Calculated properties

| formula | space group | case | functional | volume [Å³ per atom] |
|---|---|---|---|---|
| As2 Ga4 N1 P1 | R3m | - | PBEsol | 19 |
| ordered W0.5Mo0.5N | Pmm2 | - | PBE | 10 |
| Al1 Ga3 In2 Sb6 | P3m1 | -0.5% (0001) biaxial strain | PET-MAD-S 1.6 (machine-learned potential) | 31 |
| ordered Sc0.25Ga0.75N | P-6m2 | pressurized to 6 GPa | PBE | 12 |
| cubic potassium germanium iodide | - | - | r²SCAN | 41 |
| ordered Na0.75Li0.25S | P-3m1 | -1.2% (0001) biaxial strain | SevenNet-l3i5+D3(BJ) (machine-learned potential) | 19 |
| Al1 In3 N1 Sb3 | Pmm2 | -0.5% (001) biaxial strain | PBE+D3(BJ) | 28 |
| Cd1 Cu2 Se4 Si1 | I-4 | +2.4% (001) biaxial strain | PBEsol | 22 |